Calculated properties

We ran HSE06 on a (010)-oriented monoclinic SnSi6C surface (Cm) (3.6-Å-thick slab) (remark: doubtful: it includes the strain energy of another functional's geometry) and found that its surface energy is 0.87 J/m2. When Se_O (site 1 of 3) in gamma-trititanium pentoxide (1 out of 20) is calculated with MS-B86bl (remark: doubtful: the average over energy may be far from the value at the Fermi level itself, and can even change the other way), the N(E) within ~0.4 eV of E_F is 0.614 states/eV per atom. When a neutral Br vacancy in Cu2TeBr6 (R-3) (36-atom cell) is calculated with r2SCAN+D4, the theoretical largest energy gap near the Fermi level is 0.596 eV and the theoretical E_gap (HOMO-LUMO) is 0.596 eV. We ran HSE06 on a (010)-oriented monoclinic Cs2PbSn2Te4 surface (C2/m) (4.4-Å-thick slab) and found that its surface energy is 0.19 J/m2. When v_Al[0] (site 2 of 4) in monoclinic Sc3InAl4N8 (Cm) (32 atoms/cell) is calculated with HSE06, the theoretical largest energy gap near the Fermi level is 1.050 eV, the theoretical E_gap (HOMO-LUMO) is 0.000 eV, the net spin magnetic moment per cell is 3 Bohr magnetons and the maximum local spin moment is 0.430 Bohr magnetons. We ran r²SCAN on a (100)-oriented film of strontium trisulfide (~13 Å thick, outermost S replaced by Te) and found that its CBM depth below vacuum is 3.93 eV. We ran HSE06 on Ta_Ga in chalcopyrite copper gallium diselenide (I-42d) (1 out of 10) and found that its theoretical E_gap (HOMO-LUMO) is 0.645 eV, its net spin magnetic moment per cell is 2 Bohr magnetons and its maximum local spin moment is 1.165 Bohr magnetons. We ran PBEsol on Bi_Cu in tetragonal CuCr2Te4 (I41/amd) (1 out of 4) and found that its substitution energy E_sub is 1.35 eV.